First-principles data

| crystal | space group | system | method | remark | formation energy (E<sub>F</sub> = E<sub>g</sub>/2) [eV] |
|---|---|---|---|---|---|
| PbSb2O6-type CaSb2O6 | P-31m | Tm on Ca's site, in the growth that favours it most | r2SCAN with HSE06 band edges | further charges may be stable | -0.59 |